Computed values

## Ba3Sr3Ag2In [P-62m]
DFT-r2SCAN results
mean Bader charge (Ba): 0.96 e
mean Bader charge (Sr): 1.13 e
mean Bader charge (Ag): -1.83 e
mean Bader charge (In): -2.63 e

## intermetallic Sr2Pd3AgBi4 [P-4m2, no. 115]
r2SCAN+rVV10 results
nearest neighbours (Pd–Bi): 2.68 Å
nearest neighbours (Ag–Bi): 2.83 Å
nearest neighbours (Sr–Bi): 3.59 Å

## Pd3InSb2 [Cmcm]
DFT-r2SCAN results
electrons per atom (filled shells, Sb 5s): 1.6
band centre from the Fermi level (filled shells, Sb 5s): -9.66 eV
electrons per atom (filled shells, Sb 5p): 3.2
band centre from the Fermi level (filled shells, Sb 5p): -3.53 eV

## rubidium sodium lanthanum chloride RbNa2LaCl6 [R3, no. 146]
r2SCAN+rVV10 results
volume: 29 Å³ per atom

## radium iridium hydride Ra3Ir2H12 [P-3m1, no. 164]
DFT-r2SCAN results
energy above hull: 0.0 meV/atom
cohesive energy: 3.37 eV/atom
density: 7.16 g/cm³
formation energy with spin-orbit coupling: -0.626 eV/atom

## AgBaTeCl [P4/nmm, no. 129]
r2SCAN+rVV10 results
electrons per atom (filled shells, Te 5p): 5.1
band centre from the valence band top (filled shells, Te 5p): -2.09 eV
electrons per atom (filled shells, Cl 3p): 5.8
band centre from the valence band top (filled shells, Cl 3p): -3.53 eV

## yttrium iridium phosphide Y3Ir4P4 [Immm, no. 71]
DFT-r2SCAN results
elastic constant (C44): 80.1 GPa
elastic constant (C55): 73.8 GPa
elastic constant (C66): 103 GPa

## pyrochlore Y2Ge2O7 [Fd-3m]
DFT-r2SCAN results
bulk over shear modulus: 1.74
longitudinal sound speed: 8.02 km/s
transverse sound speed: 4.57 km/s
mean sound speed: 5.08 km/s
Debye temperature: 679 K
minimum lattice thermal conductivity: 1.9 W/(m K)